Calculated properties

## vacancy on the C sublattice near the nitrided SiO2/4H-SiC interface on the polar faces, 0.8 Å into the 4H-SiC from interface 2, the C face, (000-1), of 4H-SiC against nitrided SiO2, at a site bonded to 1 O + 3 Si
HISS results
remark: one site in one model; a metastable level in HSE06; the defect moves or rebonds away from this site; the same calculation in HSE06 missed its lab check
+2/+1 CTL referenced to the 4H-SiC VBM: 1.32 eV